Calculations on the reaction Si-O + H2S → Si-SH + H-O of one molecule with one Si-O bond in SiO$_{2}$ (amorphous) (for one 1.63 Å Si–O bond chosen for its low-energy transition state, attacked Si coordinated by 4 O, leaving O by 2 Si, Si–O–Si angle 117°) with r2SCAN on r2SCAN+rVV10 geometries (remark: barely checked against measurements; a learned potential made the glass; probably about 0.2 eV too low, to judge by coupled cluster on molecules) yield a transition-state energy (relative to the free gas and the empty glass) of 1.44 eV and an activation barrier (from the molecule's lowest state beside the bond) of 1.37 eV. Calculations on the reaction Ru(dmpd)2 → C14H21Ru* + H* (by C-H scission; Ru(dmpd)2 = bis(2,4-dimethylpentadienyl)ruthenium) at a full inhibitor layer of acetylacetone (enol) (bound by Hacac → C5H7O2* + ½ H2; 2.5 per nm²) on clean Ru(0001) (cell footprint 1.57 nm²) with r2SCAN+rVV10 (remark: not checked against measurements; an unconfirmed saddle; the inhibitors move aside, over an unknown barrier) yield a transition-state energy (relative to the separated reactants) of 0.62 eV, an activation barrier (from the adsorbed state) of 1.47 eV and a shift of the transition-state energy by the inhibitor (inhibited less uninhibited surface, each at its best site) of 4.27 eV. With rev-vdW-DF2//r2SCAN+rVV10, we obtain for the reaction [C2H3O2]* + Ru(acac)3 → acac* + [C2H3O2]Ru(acac)2 (Ru(acac)3 = tris(acetylacetonato)ruthenium) at a full inhibitor layer of acetic acid (bound by AcOH + NH2* → C2H3O2* + NH3; 4.3 per nm²) on non-crystalline Si$_{3}$N$_{4}$ with 4.3 surface NH$_{2}$ and 4.3 surface NH per square nanometer (cell footprint 1.16 nm²) (remark: not checked against measurements; from a constrained structure, not a true saddle; its edge-sharing tetrahedra may be unusually reactive; one patch of a glass that a learned potential made; the slab has a lower form) a transition-state energy (relative to the separated reactants) of 3.37 eV. With optB88-vdW//r2SCAN+rVV10, we obtain for the reaction HfCp2Me2 → Hf(C5H5)2Me* + Me* (HfCp2Me2 = bis(cyclopentadienyl)dimethylhafnium) at a full inhibitor layer of trimethoxy(propyl)silane (bound by Si(nPr)(OMe)3 → SiC5H13O2* + CH2O* + ½ H2; 2.0 per nm²) on clean W(110) (cell footprint 1.48 nm²) (remark: not checked against measurements; an unconfirmed saddle; the inhibitors move aside, over an unknown barrier) a transition-state energy (relative to the separated reactants) of 0.85 eV, an activation barrier (from the adsorbed state) of 1.87 eV and a shift of the transition-state energy by the inhibitor (inhibited less uninhibited surface, each at its best site) of 2.41 eV. With ωB97M-V//r2SCAN+rVV10, we obtain for the reaction [C5H7O2]* + Ru(EtCp)2 → EtCp* + [C5H7O2]Ru(EtCp)* (Ru(EtCp)2 = bis(ethylcyclopentadienyl)ruthenium) at a full inhibitor layer of acetylacetone (enol) (bound by Hacac + OH* → C5H7O2* + H2O; 3.6 per nm²) on a-Al$_{2}$O$_{3}$ with a surface OH coverage of 7.2 per nm² (cell footprint 1.11 nm²) (remark: not checked against measurements; a surface atom is drawn up, over an unknown barrier; from a constrained structure, not a true saddle; one patch of a glass that a learned potential made; the slab has a lower form) a transition-state energy (relative to the separated reactants) of 3.64 eV.